{"compound": "Co3Mn4", "space_group": "R-3", "method": "r2SCAN", "ρ_calc [g/cm3]": 7.91, "E_compound − E_competing phases [meV/atom]": 49, "crystal binding energy relative to isolated atoms [eV/atom]": 4.03, "total density of states (TDOS) at EF [per eV per atom]": 0.56}
{"compound": "InK3Sb2", "space_group": "Ibam", "method": "r2SCAN+rVV10", "ρ_calc [g/cm3]": 3.39, "E_compound − E_competing phases [meV/atom]": -9, "crystal binding energy relative to isolated atoms [eV/atom]": 2.40}
{"compound": "Fe2Mn3Si3", "space_group": "P6_3/mcm", "method": "r2SCAN", "ρ_calc [g/cm3]": 6.15, "E_compound − E_competing phases [meV/atom]": -14, "crystal binding energy relative to isolated atoms [eV/atom]": 4.49, "total density of states (TDOS) at EF [per eV per atom]": 0.39}
{"compound": "CuMgPd2", "space_group": "I4/mmm", "method": "r2SCAN", "ρ_calc [g/cm3]": 8.80, "E_compound − E_competing phases [meV/atom]": -11, "crystal binding energy relative to isolated atoms [eV/atom]": 3.93, "total density of states (TDOS) at EF [per eV per atom]": 0.22}